Formula; Space group; System; Method; Result
SnPbO2; R3m; ε_biax = +1.5% in the (0001) plane; r²SCAN; "energy relative to the unstrained cell 2.785 meV/atom; mean in-plane stress, positive in tension 1.660 GPa"
Pb5S4Se; C2/m; ε_biax = -1.5% in the (001) plane; r²SCAN; "energy relative to the unstrained cell 4.324 meV/atom; mean in-plane stress, positive in tension -1.679 GPa"
MgZn4S5; R3m; -1.2% uniaxial strain along [11-20]; CHGNet 0.3.0 (machine-learned potential); "energy relative to the unstrained cell 0.600 meV/atom; uniaxial stress, positive in tension -0.750 GPa"
Ga2In2PSb3; Amm2; ε_biax = +0.8% in the (001) plane; PET-OMat-S (machine-learned potential); "energy relative to the unstrained cell 0.780 meV/atom; mean in-plane stress, positive in tension 0.505 GPa"
ScIn3O6; R3; +4.5% [1-100]/[11-20] shear strain; SevenNet-0 (machine-learned potential); "energy relative to the unstrained cell 4.686 meV/atom; shear stress 2.574 GPa"
TiZrHfN3; C2/m; ε_biax = +1% in the (001) plane; PET-OMat-S (machine-learned potential); "energy relative to the unstrained cell 2.828 meV/atom; mean in-plane stress, positive in tension 4.015 GPa"
CsYCdSe3; Cmcm; -2% biaxial strain in the (010) plane; PET-OMAD-S (machine-learned potential); "energy relative to the unstrained cell 5.555 meV/atom; mean in-plane stress, positive in tension -1.500 GPa"
Al3GaN4; P3m1; ε_biax = -1% in the (0001) plane; GGA-PBEsol; "energy relative to the unstrained cell 3.175 meV/atom; mean in-plane stress, positive in tension -4.686 GPa"